First-principles data

La2MgVO6 (P2_1/c) / hybrid DFT (HSE06) / computed Eg: 2.79 eV
La3Ag2Ga9 (Immm) / DFT (r2SCAN) / DOS at EF: 0.35 per eV per atom
NaInUCl6 (P-31c) / r2SCAN+U / average electron effective mass: 28.00 m₀
Sr2Pd4Sb3As (P-4m2) / DFT (r2SCAN) / bandgap calculated with spin–orbit coupling (SOC): 0.00 eV